La4MgCo [F-43m] by r2SCAN meta-GGA → 5d orbital population per La atom (occupied states) 2.4, La 5d-band center vs. E_F (occupied states) -1.25 eV, 4f orbital population per La atom (occupied states) 0.1, La 4f-band center vs. E_F (occupied states) -0.98 eV, 3d orbital population per Co atom (occupied states) 7.9, Co 3d-band center vs. E_F (occupied states) -1.44 eV
Sc6Ni5Ge [Immm] by r2SCAN meta-GGA → 3d orbital population per Sc atom (occupied states) 1.9, Sc 3d-band center vs. E_F (occupied states) -2.18 eV, 3d orbital population per Ni atom (occupied states) 8.9, Ni 3d-band center vs. E_F (occupied states) -2.01 eV, 4s orbital population per Ge atom (occupied states) 1.4, Ge 4s-band center vs. E_F (occupied states) -9.09 eV
Tc2O5 [C2/c] by r2SCAN meta-GGA → 4d orbital population per Tc atom (occupied states) 4.6, Tc 4d-band center vs. E_F (occupied states) -4.61 eV, 2p orbital population per O atom (occupied states) 4.7, O 2p-band center vs. E_F (occupied states) -4.86 eV
CaUSbO2 [I4mm] by r2SCAN meta-GGA → 6d orbital population per U atom (occupied states) 1.8, U 6d-band center vs. E_F (occupied states) -4.98 eV, 5f orbital population per U atom (occupied states) 2.8, U 5f-band center vs. E_F (occupied states) -1.66 eV, 5s orbital population per Sb atom (occupied states) 1.7, Sb 5s-band center vs. E_F (occupied states) -8.89 eV
BaMg3Au [Pm-3m] by r2SCAN meta-GGA → 5p orbital population per Ba atom (occupied states) 6.0, Ba 5p-band center vs. E_F (occupied states) -14.34 eV, 5d orbital population per Au atom (occupied states) 9.8, Au 5d-band center vs. E_F (occupied states) -5.29 eV
YRuPtSi2 [I-4m2] by r2SCAN meta-GGA → 4d orbital population per Y atom (occupied states) 2.1, Y 4d-band center vs. E_F (occupied states) -3.04 eV, 4d orbital population per Ru atom (occupied states) 7.5, Ru 4d-band center vs. E_F (occupied states) -2.82 eV, 5d orbital population per Pt atom (occupied states) 8.9, Pt 5d-band center vs. E_F (occupied states) -4.88 eV
LaGaSb2 [C222_1] by r2SCAN+rVV10 → 4p orbital population per Ga atom (occupied states) 1.9, 5s orbital population per Sb atom (occupied states) 1.6, Sb 5s-band center vs. E_F (occupied states) -8.90 eV, 5p orbital population per Sb atom (occupied states) 3.4, Sb 5p-band center vs. E_F (occupied states) -2.25 eV
KCu(CO3)2 [R-3] by r2SCAN meta-GGA → 2p orbital population per O atom (occupied states) 4.8, occupied O 2p band center relative to the valence band maximum -3.36 eV
Y4MgCu5 [P4/mmm] by r2SCAN meta-GGA → 4d orbital population per Y atom (occupied states) 2.3, Y 4d-band center vs. E_F (occupied states) -2.02 eV, 3d orbital population per Cu atom (occupied states) 9.7, Cu 3d-band center vs. E_F (occupied states) -3.15 eV
IrAsSe [Pca21] by r2SCAN meta-GGA → 5d orbital population per Ir atom (occupied states) 7.9, occupied Ir 5d band center relative to the valence band maximum -2.42 eV, 4s orbital population per As atom (occupied states) 1.7, occupied As 4s band center relative to the valence band maximum -10.76 eV, 4p orbital population per As atom (occupied states) 3.3, occupied As 4p band center relative to the valence band maximum -3.50 eV
La2Zn2Sn [Cmmm] by r2SCAN meta-GGA → 5s orbital population per Sn atom (occupied states) 1.4, Sn 5s-band center vs. E_F (occupied states) -7.20 eV, 5p orbital population per Sn atom (occupied states) 3.1, Sn 5p-band center vs. E_F (occupied states) -1.75 eV
Zr3CuZn3 [Imm2] by r2SCAN meta-GGA → 4d orbital population per Zr atom (occupied states) 3.4, Zr 4d-band center vs. E_F (occupied states) -1.65 eV, 3d orbital population per Cu atom (occupied states) 9.7, Cu 3d-band center vs. E_F (occupied states) -3.31 eV, 3d orbital population per Zn atom (occupied states) 9.9, Zn 3d-band center vs. E_F (occupied states) -7.22 eV
Sc3Ru2Sn [P4/mmm] by r2SCAN meta-GGA → 3d orbital population per Sc atom (occupied states) 1.8, Sc 3d-band center vs. E_F (occupied states) -2.07 eV, 4d orbital population per Ru atom (occupied states) 7.5, Ru 4d-band center vs. E_F (occupied states) -2.04 eV, 5s orbital population per Sn atom (occupied states) 1.4, Sn 5s-band center vs. E_F (occupied states) -8.03 eV
Ca3Au2Zn9 [Immm] by r2SCAN meta-GGA → 5d orbital population per Au atom (occupied states) 9.8, Au 5d-band center vs. E_F (occupied states) -4.93 eV, 3d orbital population per Zn atom (occupied states) 10, Zn 3d-band center vs. E_F (occupied states) -7.53 eV
Zr3Rh2PdZn3 [P-62m] by r2SCAN meta-GGA → 4d orbital population per Zr atom (occupied states) 3.2, Zr 4d-band center vs. E_F (occupied states) -2.35 eV, 4d orbital population per Rh atom (occupied states) 8.4, Rh 4d-band center vs. E_F (occupied states) -3.02 eV, 4d orbital population per Pd atom (occupied states) 9.5, Pd 4d-band center vs. E_F (occupied states) -3.51 eV
CaRuSi2 [P21/m] by r2SCAN meta-GGA → 4d orbital population per Ru atom (occupied states) 7.7, Ru 4d-band center vs. E_F (occupied states) -2.69 eV, 3p orbital population per Si atom (occupied states) 3.0, Si 3p-band center vs. E_F (occupied states) -3.43 eV